Computed values

surface step CH₂CHCH* + O* → CH₂CHC* + OH* on the (0001) face of ruthenium
functional: harmonic transition-state theory on r2SCAN+rVV10//rev-vdW-DF2
remark: the same calculation in rev-vdW-DF2 missed its lab check on barriers
log10 of the forward rate constant in s⁻¹ (200 °C, per site at unit coverages): -2.1
log10 of the forward rate constant in s⁻¹ (300 °C, per site at unit coverages): 0.6
log10 of the forward rate constant in s⁻¹ (400 °C, per site at unit coverages): 2.5
log10 of the backward rate constant in s⁻¹ (300 °C, per site at unit coverages): 3.9

Cl loss from adsorbed MoONCl₂ to give MoONCl* and Cl* on β-Mo₂N(001) with Mo/N termination
functional: harmonic transition-state theory on optB88-vdW//rev-vdW-DF2
remark: the same calculation in rev-vdW-DF2 missed its lab check on barriers
log10 of the forward rate constant in s⁻¹ (200 °C): 11.4
log10 of the forward rate constant in s⁻¹ (300 °C): 11.6
log10 of the forward rate constant in s⁻¹ (400 °C): 11.8
log10 of the backward rate constant in s⁻¹ (300 °C, per site at unit coverages): 10.4

the reaction CH3N* → CH2N* + H* on Si-terminated hexagonal MoSi2(10-11)
functional: harmonic transition-state theory on optB88-vdW//rev-vdW-DF2
remark: the same calculation in rev-vdW-DF2 missed its lab check on barriers
log10 of the forward rate constant in s⁻¹ (200 °C): 4.6
log10 of the forward rate constant in s⁻¹ (300 °C): 6.1
log10 of the forward rate constant in s⁻¹ (400 °C): 7.1
log10 of the backward rate constant in s⁻¹ (300 °C, per site at unit coverages): 8.2

the reaction CH2NH* → CHNH* + H* on Rh(111)
functional: harmonic transition-state theory on RPBE//rev-vdW-DF2
log10 of the forward rate constant in s⁻¹ (200 °C): 8.8
log10 of the forward rate constant in s⁻¹ (300 °C): 9.6
log10 of the forward rate constant in s⁻¹ (400 °C): 10.1
log10 of the backward rate constant in s⁻¹ (300 °C, per site at unit coverages): 6.9
log10 of the reaction probability per collision from the gas (300 °C): -1.6

decomposition of chemisorbed or physisorbed CH₃C(CH₂)CH₃ to surface-bound CH₃C(CH₂)CH₂ and H on Al/Ni-terminated NiAl(110)
functional: harmonic transition-state theory on r2SCAN+rVV10//rev-vdW-DF2
remark: the same calculation in rev-vdW-DF2 missed its lab check on barriers
log10 of the forward rate constant in s⁻¹ (200 °C): 3.3
log10 of the forward rate constant in s⁻¹ (300 °C): 4.8
log10 of the forward rate constant in s⁻¹ (400 °C): 5.9
log10 of the backward rate constant in s⁻¹ (300 °C, per site at unit coverages): 6.7
log10 of the reaction probability per collision from the gas (300 °C): -6.4

the reaction SiHBr2* → SiHBr* + Br* on Si/Ti-terminated C54-TiSi2(131) (axes a < b < c)
functional: harmonic transition-state theory on r2SCAN+rVV10//rev-vdW-DF2
remark: the same calculation in rev-vdW-DF2 missed its lab check on barriers
log10 of the forward rate constant in s⁻¹ (200 °C): 12.0
log10 of the forward rate constant in s⁻¹ (300 °C): 12.1
log10 of the forward rate constant in s⁻¹ (400 °C): 12.2
log10 of the backward rate constant in s⁻¹ (300 °C, per site at unit coverages): 3.3

the reaction MoO(OH)Cl2* → MoOCl2* + OH* on Mo(321)
functional: harmonic transition-state theory on rev-vdW-DF2
remark: this method missed its lab check on barriers; further bonds break past the saddle
log10 of the forward rate constant in s⁻¹ (200 °C): 8.5
log10 of the forward rate constant in s⁻¹ (300 °C): 9.3
log10 of the forward rate constant in s⁻¹ (400 °C): 9.8
log10 of the backward rate constant in s⁻¹ (300 °C, per site at unit coverages): 5.1

the reaction RuH2(PF3)* → RuH(PF3)* + H* on Al-terminated RuAl(100)
functional: harmonic transition-state theory on RPBE//rev-vdW-DF2
log10 of the forward rate constant in s⁻¹ (200 °C): 2.5
log10 of the forward rate constant in s⁻¹ (300 °C): 4.5
log10 of the forward rate constant in s⁻¹ (400 °C): 5.9
log10 of the backward rate constant in s⁻¹ (300 °C, per site at unit coverages): 10.0

CH₃NCH₂(ads) → CH₃NCH(ads) + H(ads) on Si-terminated NiSi₂(111)
functional: harmonic transition-state theory on rev-vdW-DF2
remark: this method missed its lab check on barriers
log10 of the forward rate constant in s⁻¹ (200 °C): 5.3
log10 of the forward rate constant in s⁻¹ (300 °C): 6.7
log10 of the forward rate constant in s⁻¹ (400 °C): 7.6
log10 of the backward rate constant in s⁻¹ (300 °C, per site at unit coverages): 8.5
log10 of the reaction probability per collision from the gas (300 °C): -0.1

*CH₃C(C)CH₃ → *CH₃C(C)CH₂ + *H over Ni(111)
functional: harmonic transition-state theory on optB88-vdW//rev-vdW-DF2
remark: the same calculation in rev-vdW-DF2 missed its lab check on barriers
log10 of the forward rate constant in s⁻¹ (200 °C): 4.3
log10 of the forward rate constant in s⁻¹ (300 °C): 5.7
log10 of the forward rate constant in s⁻¹ (400 °C): 6.7
log10 of the backward rate constant in s⁻¹ (300 °C, per site at unit coverages): 7.5

the reaction Al(N(CH3)2)3Br* → Al(N(CH3)2)3* + Br* on Al-terminated γ-TiAl(110)
functional: harmonic transition-state theory on r2SCAN+rVV10//rev-vdW-DF2
remark: the same calculation in rev-vdW-DF2 missed its lab check on barriers; the slab's lower magnetic state isn't used
log10 of the forward rate constant in s⁻¹ (200 °C): 3.6
log10 of the forward rate constant in s⁻¹ (300 °C): 5.4
log10 of the forward rate constant in s⁻¹ (400 °C): 6.7
log10 of the backward rate constant in s⁻¹ (300 °C, per site at unit coverages): 3.8

SiHF₃* → SiF₃* + H* step on the Ni-terminated δ-Ni₂Si(100) slab (axes b < a < c)
functional: harmonic transition-state theory on RPBE//rev-vdW-DF2
remark: it probably has a faster way to split
log10 of the forward rate constant in s⁻¹ (200 °C): 13.0
log10 of the forward rate constant in s⁻¹ (300 °C): 13.1
log10 of the forward rate constant in s⁻¹ (400 °C): 13.1
log10 of the backward rate constant in s⁻¹ (300 °C, per site at unit coverages): 11.7
log10 of the reaction probability per collision from the gas (300 °C): -0.2

reaction CH4* → CH3* + H* on Al-terminated θ-CuAl2(001) precovered with 8.2 CH3 per nm², 1.46 nm² cell
functional: harmonic transition-state theory on RPBE//rev-vdW-DF2
remark: the surface itself rearranges
log10 of the forward rate constant in s⁻¹ (200 °C): -24.3
log10 of the forward rate constant in s⁻¹ (300 °C): -18.4
log10 of the forward rate constant in s⁻¹ (400 °C): -14.3
log10 of the reaction probability per collision from the gas (300 °C, if the layer doesn't block it): -31.5

*SiHF₃ → *SiF₃ + *H over Ir(211)
functional: harmonic transition-state theory on optB88-vdW//rev-vdW-DF2
remark: the same calculation in rev-vdW-DF2 missed its lab check on barriers; it probably has a faster way to split; DFT didn't follow the whole path
log10 of the forward rate constant in s⁻¹ (200 °C): 4.6
log10 of the forward rate constant in s⁻¹ (300 °C): 5.9
log10 of the forward rate constant in s⁻¹ (400 °C): 6.7
log10 of the backward rate constant in s⁻¹ (300 °C, per site at unit coverages): -8.5
log10 of the reaction probability per collision from the gas (300 °C): -6.5

elementary step CH₂C* → CH₂* + C* on IrAl(110) with mixed Al/Ir termination
functional: harmonic transition-state theory on optB88-vdW//rev-vdW-DF2
remark: the same calculation in rev-vdW-DF2 missed its lab check on barriers
log10 of the forward rate constant in s⁻¹ (200 °C): -9.0
log10 of the forward rate constant in s⁻¹ (300 °C): -5.2
log10 of the forward rate constant in s⁻¹ (400 °C): -2.5
log10 of the backward rate constant in s⁻¹ (300 °C, per site at unit coverages): 4.7

Si(CH₃)₂(CHCH₂)* → Si(CH₃)(CHCH₂)* + CH₃* on Cu(111)
functional: harmonic transition-state theory on rev-vdW-DF2
remark: this method missed its lab check on barriers
log10 of the forward rate constant in s⁻¹ (200 °C): -1.0
log10 of the forward rate constant in s⁻¹ (300 °C): 1.5
log10 of the forward rate constant in s⁻¹ (400 °C): 3.3
log10 of the backward rate constant in s⁻¹ (300 °C, per site at unit coverages): 9.1